| Formula | Symmetry | Functional | Remark | ΔH_mix relative to CuPN2 (I-42d) and CuPAs2 (I-42d) [meV/atom] |
|---|---|---|---|---|
| As1 Cu1 N1 P1 | #5 | DFT-HSE06 | doubtful: it includes the strain energy of another functional's geometry | 202.7 |
| As7 Cu4 N1 P4 | #1 | DFT-r2SCAN | - | 104.2 |